DFT results

| formula | space group | system | functional | remark | result |
|---|---|---|---|---|---|
| Co1 Rh1 Ta1 Zn1 | F-43m, cubic | - | PBEsol | - | density of states within about 0.4 eV of the Fermi energy 0.694 states/eV per atom; spin polarization around the Fermi energy 16.11 %; largest single-site spin moment (m_max) 0.531 μB |
| Cu3 Pt4 | R3, rhombohedral | Pd at the Pt position (site 1 of 2), 1 in 16 | vdW-DF2 | doubtful: it includes the strain energy of another functional's geometry | energy of substitution -0.02 eV |
| AsSeCl | P63mc | sheet, 3 layers | r2SCAN+D3(BJ) | - | average nearest-neighbor distance ⟨d_NN⟩ 2.623 Å; geometric thickness (center to center of the outermost atoms) 15.34 Å; mean interlayer spacing ⟨d⟩ 6.127 Å |
| In1 Sn3 Te4 | P4/mmm, tetragonal | Pb at the Sn position (site 1 of 2), 1 in 12 | HSE06 | - | density of states within about 0.4 eV of the Fermi energy 0.204 states/eV per atom |
| A-site-ordered spinel CuInCr4S8 | - | Ti at the Cr position, 1 in 8 | PBEsol+DMFT | - | largest screened d-shell local moment in the paramagnetic phase 3.072 μB; largest instantaneous d-electron local moment 3.302 μB |
| Ni1 Si1 Sr1 | P4/nmm, tetragonal | - | rMS-RPBEl | - | density of states within about 0.4 eV of the Fermi energy 0.644 states/eV per atom |
| C3 Nb2 Ta1 Ti1 | R3m, rhombohedral | neutral Ta on the Ti site, 28-atom cell, from the pure elements | AM05 | doubtful: it includes the strain energy of another functional's geometry | defect formation energy 0.15 eV |
| Cu1 Ga6 Pd5 | C2/m, monoclinic | neutral Cu on the Pd site (site 3 of 3), 36-atom cell, from the pure elements | WC | doubtful: it includes the strain energy of another functional's geometry | defect formation energy 1.05 eV |
| Mo1 V1 | Pm-3m, cubic | (110) face, 6.4 Å film | HISS+SOC | doubtful: it includes the strain energy of another functional's geometry | surface energy γ 3.32 J m⁻² |
| Ag2 Al3 Cu1 W2 | P4mm, tetragonal | neutral Cu on the W site (next to 4 Ag and 8 Al), 32-atom cell, from the pure elements | HSE06 | doubtful: it includes the strain energy of another functional's geometry | defect formation energy -1.08 eV |
| Fe3 Mg2 P1 | R-3m, rhombohedral | neutral vacant P site, 24-atom cell | PBEsol+SOC | not the ground state | density of states within about 0.4 eV of the Fermi energy 0.907 states/eV per atom; total spin magnetic moment of the cell 22.89 μB; largest single-site spin moment (m_max) 2.195 μB; magnitude of the largest atomic orbital magnetic moment 0.073 μB |
| S1 Zr3 | Cmcm, orthorhombic | - | HSE06 | - | calculated electronic band gap 0.00 eV |
| CaRhSb2 | R3m | (11-20) surface, 6.4 Å film | mBEEF | doubtful: it includes the strain energy of another functional's geometry | surface energy γ 0.76 J m⁻² |
| Sn1 V1 W1 | I4/mmm, tetragonal | Ta at the vanadium position, 1 in 10 | optB86b-vdW | doubtful: it includes the strain energy of another functional's geometry | energy of substitution 0.35 eV |
| Pt3 Si2 Sr1 | P6_3/mmc, hexagonal | neutral interstitial O atom, 36-atom cell, from the pure elements | r2SCAN+rVV10 | doubtful: it includes the strain energy of another functional's geometry | defect formation energy -3.52 eV |
| Ag2 Pt4 S3 Se3 | P3m1, trigonal | - | HSE06 | - | m_h* (harmonic average over directions) 0.907 m_0; energy of mixing ΔE_mix (reference states: Pt2AgSe3 and Pt2AgS3, both in space group P-3m1) 9.298 meV per atom |
| infinite-layer CaCuO2 | - | - | MS2 | - | density of states within about 0.4 eV of the Fermi energy 0.171 states/eV per atom |
| Be2 Ca1 N2 | I4/mcm, tetragonal | (100) face, 11.1 Å film | r2SCAN+D4 | - | E_vac − E_CBM 2.75 eV |
| Sr3Pd7Si2 | C2/m | - | BEEF-vdW | - | density of states within about 0.4 eV of the Fermi energy 0.398 states/eV per atom |
| Ag2 La1 Y1 | Fm-3m, cubic | (110) face, 13.0 Å film | HSE06 | - | vacuum work function 2.97 eV |
| Sc4AgCu2Ga | R-3m | - | PBEsol | - | lowest zone-center optical phonon frequency (negative if imaginary) 73.52 cm^-1 |
| TiTa5 | P21/m | - | N12 | - | density of states within about 0.4 eV of the Fermi energy 1.477 states/eV per atom |
| Pd25 Ta9 Zn2 | Immm, orthorhombic | middle pair | r2SCAN | - | minimum Zn–Zn separation 3.879 Å |
| As3 Ca5 | P6_3/mcm, hexagonal | - | PBEsol | - | density of states within about 0.4 eV of the Fermi energy 0.267 states/eV per atom |
| Br6 In1 K1 Sr2 | R3, rhombohedral | neutral vacant Sr site (site 1 of 2), 30-atom cell, from the pure elements | SevenNet-0 (machine-learned potential) | - | defect formation energy 4.66 eV |
| Zr3Ti2Zn | P4/mmm | (110) surface, 6.4 Å film | LDA | doubtful: it includes the strain energy of another functional's geometry | surface energy γ 1.71 J m⁻² |
| Al1 Cu1 Pd1 Rh1 | F-43m, cubic | neutral Pd on the Cu site, 32-atom cell, from the pure elements | PET-MAD-S 1.6 (machine-learned potential) | - | defect formation energy 0.52 eV |
| F5 Fe1 H2 K2 O1 | C2/c, monoclinic | Cs at the K position, 1 in 8 | HSE12 | - | calculated largest E_g near the Fermi energy 5.981 eV; calculated electronic gap between occupied and empty levels 5.981 eV; total spin magnetic moment of the cell 20 μB; largest single-site spin moment (m_max) 4.285 μB |
| C2 Si1 Ta1 Ti2 | P-3m1, trigonal | neutral Si on the C site (next to 3 Ta and 3 Ti), 48-atom cell | PBEsol | - | density of states within about 0.4 eV of the Fermi energy 0.273 states/eV per atom |
| Mn1 P1 Se4 | C2/m, monoclinic | - | rVV10 | - | lowest zone-center optical phonon frequency (negative if imaginary) 101.4 cm^-1 |
| 3C-carborundum | - | vanadium at the Si position, 1 in 27 | PBEsol | doubtful: the moment doesn't fit the electron count, so bands are partly filled on this k-mesh | total spin magnetic moment of the cell 0.626 μB; largest single-site spin moment (m_max) 0.553 μB |
| La6 P1 Sb5 | C2/m, monoclinic | Y at the La position (site 2 of 2), 1 in 18 | PBEsol | - | density of states within about 0.4 eV of the Fermi energy 0.231 states/eV per atom |